* KTlGa2Te3 [P2/m, No. 10], temperature: 300: Boltzmann equation in PET-MAD, on a structure that the potential relaxed and DFT didn't mean lattice thermal conductivity at 300 K by the Boltzmann equation in a learned potential 0.23 W/(m K), lattice thermal conductivity in its best direction at 300 K by the Boltzmann equation in a learned potential 0.28 W/(m K), lattice thermal conductivity in its worst direction at 300 K by the Boltzmann equation in a learned potential 0.19 W/(m K), ratio of the best direction's lattice thermal conductivity to the worst's at 300 K by the Boltzmann equation in a learned potential 1.46, mean lattice thermal conductivity with one isotope of each element at 300 K by the Boltzmann equation in a learned potential 0.23 W/(m K), mean width of the phonons, as a share of their frequency, at 300 K by the Boltzmann equation in a learned potential 7.64 %